| Formula | Case | Method | Remark | Result |
|---|---|---|---|---|
| non-crystalline GeSe2 | reaction Ge-Se + H2O → Ge-OH + H-Se of one molecule with one Ge-Se bond, at one 2.4 Å bond picked for a low product, with the attacked Ge bonded to 4 Se, and the leaving Se to 1 Se and 1 Ge at an angle of 108° to the bond | r²SCAN+rVV10 | this method missed its lab check on reaction energies; a learned potential made the glass | reaction energy (from the free gas and the empty glass, negative if favourable) -0.27 eV |
| Al(CH2CHCH2)(CH3)2* → Al(CH2CHCH2)(CH3)* + CH3* on Al-terminated NiAl(100) | - | r²SCAN+rVV10//rev-vdW-DF2 | this method puts whole depositions too far uphill | reaction energy (each species adsorbed separately) -0.22 eV |
| Si0.5Ge0.5(100)-(2×1):Cl (one Cl per dimer atom) | etch step (*Ge)2SiCl2 → the surface without it + SiCl2(g) (SiCl2 leaving; once the site has reacted with 1 HCl), at the Si that starts bonded to Cl at 2.05, Cl at 2.07, Ge at 2.40 and Ge at 2.41 Å, whose 2.41 Å bond breaks, whose 2.40 Å bond breaks, 1.22 nm² cell | HSE06-D3(BJ)//r²SCAN+rVV10 | r2SCAN+rVV10 missed its lab check on desorption; includes the strain of a crowded layer; one random arrangement of the alloy | reaction energy (to the separated products) 2.82 eV; desorption energy of the gaseous product 0.92 eV |
| dissociation of adsorbed Co(CO)2 into adsorbed Co(CO) and CO on the Al/Co-terminated CoAl(110) surface bearing 5.5 AlCl per nm² | surface cell area 0.91 nm² | optB88-vdW//rev-vdW-DF2 | this method puts whole depositions too far uphill; the layer rearranges into a higher form than its reference, and a lower one may exist | reaction energy (each species adsorbed separately) -0.28 eV |
| dissociation of adsorbed Ta(CH3OH)(CH3O)2N to adsorbed Ta(CH3O)2N and CH3OH on N-terminated ε-TaN(10-11) | - | optB88-vdW//rev-vdW-DF2 | this method puts whole depositions too far uphill | reaction energy (each species adsorbed separately) -0.64 eV |
| bond cleavage in HCOOH* to yield HCOO* and H* on Ru(10-15) with an acetylacetonate adlayer of 1.8 ligands nm⁻² | 1.69 nm² cell, acac: acetylacetonate | rev-vdW-DF2 | not checked against measurements | reaction energy (each species adsorbed separately) -1.16 eV |
| reaction HF* + O* → OH* + F* on Rh(100) | - | r²SCAN+rVV10//rev-vdW-DF2 | not checked against measurements | reaction energy (each species adsorbed separately) -0.64 eV |
| loss of one O atom from adsorbed O3 to the Ir(111) surface, leaving O2* and O*, at a PF3 precoverage of 2.9 per nm² | surface cell area 1.03 nm² | optB88-vdW//rev-vdW-DF2 | not checked against measurements; a stray imaginary mode, so a lower structure may lie near; an adsorbed state may be short-lived; it may split as it lands | reaction energy (each species adsorbed separately) -2.09 eV |
| amorphous La2O3 | reaction La-O + CH3OH → La-OCH3 + H-O of one molecule with one La-O bond, at one 2.48 Å bond picked as typical, with the attacked La bonded to 7 O, and the leaving O to 4 La at angles of 93°, 98° and 103° to the bond | rev-vdW-DF2 on r²SCAN+rVV10 geometries | the same calculation in r2SCAN+rVV10 missed its lab check on reaction energies; a learned potential made the glass; other bonds change too; the search is unsure in glasses with a metal; the molecule falls apart with no barrier; the attacked bond doesn't fully break | reaction energy (from the free gas and the empty glass, negative if favourable) 0.45 eV |
| CH3CH2OH* dissociation to CH3CH2O* and H* on the Mo(110) surface with 2.3 preadsorbed EtCp ligands per nm² | surface cell area 1.75 nm² | RPBE//rev-vdW-DF2 | not checked against measurements | reaction energy (each species adsorbed separately) -1.16 eV |
| non-crystalline Zr2Al2O7 | reaction Al-O + HCl → Al-Cl + H-O of one molecule with one Al-O bond, mean of representative bonds, n = 3 | r²SCAN+rVV10 | this method missed its lab check on reaction energies; a learned potential made the glass; the search is unsure in glasses with a metal; many such bonds gave no path; at some sites the attacked bond doesn't fully break; at some sites it includes a lasting rearrangement of the glass | reaction energy (from the free gas and the empty glass, negative if favourable) 1.76 eV |
| pristine GaP(110) surface | etch step (*F)(*PF)GaF2 → the surface without it + GaF3(g) (GaF3 leaving; once the site has reacted with 3 F2), 1.25 nm² surface cell | r²SCAN+rVV10 | not checked against measurements | reaction energy (to the separated products) 1.95 eV; desorption energy of the gaseous product 1.98 eV |
| MoSi2(110) surface step SiHBr2(a) → SiBr2(a) + H(a) (tetragonal phase, Mo/Si-terminated) | - | RPBE//rev-vdW-DF2 | not checked against measurements | reaction energy (each species adsorbed separately) 0.00 eV |
| phosphosilicate glass (PSG) with P:Si = 1:8 (Si32P4O74 model) | reaction P=O + HCl → P(Cl)-OH of one molecule with one P=O bond, reaction at one representative 1.45 Å bond, the attacked phosphorus lying 1.45, 1.57, 1.58 and 1.58 Å from its four bonded O atoms, the double-bonded oxygen joined to 1 P | r²SCAN+rVV10 | this method missed its lab check on reaction energies; the glass is a bond-switching model | reaction energy (from the free gas and the empty glass, negative if favourable) 0.80 eV |
| β-Si3N4(0001) slab with 6.0 NH2 and 6.0 NH surface sites per nm² | reaction N-InMe2* + N2H4 → N-InMe(NHNH2)* + CH4 (co-reactant's ligand exchange; following N-H* + InMe3 → N-InMe2* + CH4; the grafted In is bonded to one N and two NH2 of the surface), 1.50 nm² supercell | r²SCAN+rVV10 | not checked against measurements | reaction energy (from the separated reactants to the separated products) -0.54 eV; reaction energy (from the separated reactants to the separated products, at the best site found) -0.96 eV; reaction energy (from the separated reactants to the adsorbed products, before desorption) -0.74 eV; desorption energy of the gaseous product 0.21 eV |
| elementary step Al(CH3CH(CH2)CH3)2(EtCp)(ads) → Al(CH3CH(CH2)CH3)2(ads) + EtCp(ads) on Ni2Al3(10-11) (Al termination) | - | rev-vdW-DF2 | this method puts whole depositions too far uphill; an adsorbate's ring lies on the surface, and has nearly left its metal | reaction energy (each species adsorbed separately) -0.69 eV |